compound; system; functional; remark; result
2H-MoTe2 (P63/mmc) with I on 1% of the Te sites (2.6×10²⁰ cm⁻³); bulk layered crystal, periodic array of neutral dopants, at the undoped r2SCAN+rVV10 lattice, no spin-orbit coupling; TASK on r²SCAN+rVV10 geometries; the same calculation in HSE06 missed its lab check; calculated change in the band gap (undoped host with as many electrons in jellium) -0.003 eV
Mg-doped cubic BN (F-43m) with 6.25% of the B sites substituted (5.3×10²¹ cm⁻³); non-SOC calculation, ordered array of neutral impurities, host at its undoped r2SCAN lattice constants; r2SCAN; the same calculation in HSE06 missed its lab check; "calculated change in the band gap (undoped host with as many holes in jellium) 0.106 eV; optical effective mass (undoped host with as many holes in jellium) 0.765 m_e; unscreened plasma energy (undoped host with as many holes in jellium) 3.10 eV"
SiGe (F-43m) with 6.25% of the Si atoms replaced by Mg (1.5×10²¹ cm⁻³); atomically ordered alloy, neutral dopants on a regular lattice, r2SCAN cell of the dopant-free crystal, SOC off; TASK on r²SCAN geometries; the same calculation in HSE06 missed its lab check; "calculated change in the band gap (undoped host with as many holes in jellium) 0.070 eV; optical effective mass (undoped host with as many holes in jellium) 0.367 m_e; unscreened plasma energy (undoped host with as many holes in jellium) 3.32 eV"
Cd-substituted GaAlAs2 (P-4m2, 12.5% of the Al sublattice, dopant concentration 1.4×10²¹ cm⁻³); atomically ordered alloy, neutral dopants on a regular lattice, r2SCAN cell of the dopant-free crystal, SOC off; LAK on r²SCAN geometries; the same calculation in HSE06 missed its lab check; "calculated change in the band gap (undoped host with as many holes in jellium) 0.018 eV; rise of the absorption edge (undoped host with as many holes in jellium) 0.340 eV; optical effective mass (undoped host with as many holes in jellium) 0.529 m_e; unscreened plasma energy (undoped host with as many holes in jellium) 1.89 eV"